HSE gives V_O in double perovskite strontium magnesium tungstate [I4/m] (site 8h at 0.22 0.29 0) (remark: further charges may be stable) a transition level above valence band (+2/+1) of 3.53 eV, a transition level below conduction band (+2/+1) of 0.93 eV, a transition level above valence band (+1/0) of 3.88 eV and a transition level below conduction band (+1/0) of 0.58 eV. r²SCAN with HSE06 band edges predicts that Cl_O in BiO₃Sr [P2₁/c] (site 4e at 0.34 0.04 0.24) (remark: further charges may be stable) has a transition level above valence band (+1/-1) of 0.89 eV and a transition level below conduction band (+1/-1) of 0.30 eV. HSE gives F_O in γ-tantalum oxide nitride (site 4i at 0.14 0 0.51) (remark: further charges may be stable) a transition level above valence band (+1/0) of 3.36 eV and a transition level below conduction band (+1/0) of 0.01 eV. r²SCAN with HSE06 band edges predicts that V on Ti's site in brookite TiO2 [Pbca] has a transition level above valence band (+1/0) of 2.41 eV, a transition level below conduction band (+1/0) of 1.46 eV, a transition level above valence band (0/-1) of 2.92 eV and a transition level below conduction band (0/-1) of 0.95 eV. HSE gives C_O–Mg_Zr in monoclinic zirconium oxide [P2₁/c] a transition level above valence band (+4/+2) of 2.59 eV, a transition level below conduction band (+4/+2) of 2.62 eV, a transition level above valence band (+2/0) of 3.57 eV, a transition level below conduction band (+2/0) of 1.64 eV, a transition level above valence band (0/-2) of 3.63 eV and a transition level below conduction band (0/-2) of 1.57 eV. HSE gives Sb on Sn's site in chalcopyrite ZnSnN2 [I-42d] a transition level above valence band (+1/0) of 1.17 eV and a transition level below conduction band (+1/0) of 0.00 eV. HSE gives Co_Hf in ordered Hf₀.₇₅Zr₀.₂₅O₂ [I4̄2m] (site 4d at 0 0.5 0.25) (remark: further charges may be stable) a transition level above valence band (+3/+2) of 1.23 eV, a transition level below conduction band (+3/+2) of 4.94 eV, a transition level above valence band (+2/-1) of 1.32 eV, a transition level below conduction band (+2/-1) of 4.85 eV, a transition level above valence band (-1/-2) of 1.96 eV and a transition level below conduction band (-1/-2) of 4.22 eV. PBE0 gives Al_Ga–V_Ga in indium gallium zinc oxide [P2/m] (an ordered alloy) (remark: the host may rearrange around Al_Ga–v_Ga(0); Al_Ga–v_Ga can rearrange into a lower defect) a transition level above valence band (0/-2) of 2.01 eV. r²SCAN+rVV10 with HSE06 band edges predicts that Sn_Bi in Bi₂OS₂ [P4/nmm] (site 2c at 0.25 0.25 0.63) has a transition level above valence band (0/-1) of 0.64 eV and a transition level below conduction band (0/-1) of 0.64 eV. HSE predicts that Ca_Ga–Sn_Ga in α-gallium(III) nitride has a transition level above valence band (+1/0) of 0.23 eV and a transition level below conduction band (+1/0) of 2.96 eV. r²SCAN+rVV10 with HSE06 band edges gives Hᵢ in ordered Hg₀.₂₅Zn₀.₇₅Se [Pmn2₁] a transition level above valence band (+1/-1) of 1.46 eV and a transition level below conduction band (+1/-1) of 0.23 eV. r²SCAN with HSE06 band edges gives Sm_Rb in β-Mo₂O₈RbSm (remark: further charges may be stable; 4f levels left out) a transition level above valence band (+2/+1) of 4.23 eV, a transition level below conduction band (+2/+1) of 0.88 eV, a transition level above valence band (+1/-1) of 4.43 eV, a transition level below conduction band (+1/-1) of 0.68 eV, a transition level above valence band (-1/-2) of 4.54 eV and a transition level below conduction band (-1/-2) of 0.57 eV. DD-RSH-CAM predicts that V_O in O₆Si₂Zr [C2/c] (site 8f at 0.14 0.5 0.96) (remark: further charges may be stable) has a transition level above valence band (+2/0) of 5.59 eV, a transition level below conduction band (+2/0) of 3.58 eV, a transition level above valence band (0/-1) of 8.06 eV and a transition level below conduction band (0/-1) of 1.12 eV. r²SCAN with HSE06 band edges predicts that N_O in ε-silver vanadium oxide (site 4i at 0.32 0 0.36) (remark: further charges may be stable) has a transition level above valence band (+3/+2) of 0.92 eV, a transition level below conduction band (+3/+2) of 0.97 eV, a transition level above valence band (+2/-1) of 1.08 eV and a transition level below conduction band (+2/-1) of 0.81 eV. r²SCAN with HSE06 band edges gives Cl_Se in B₄Ba₂Se₁₃ [P2₁/c] (site 4e at 0.46 0.23 0.94) a transition level above valence band (+1/0) of 0.74 eV, a transition level below conduction band (+1/0) of 1.51 eV, a transition level above valence band (0/-1) of 0.88 eV and a transition level below conduction band (0/-1) of 1.37 eV. PBE0 predicts that Fᵢ–Fᵢ in cubic indium sesquioxide (remark: F_i–F_i(0) can rearrange into a lower defect; F_i–F_i can rearrange into a lower defect) has a transition level above valence band (0/-1) of 1.30 eV.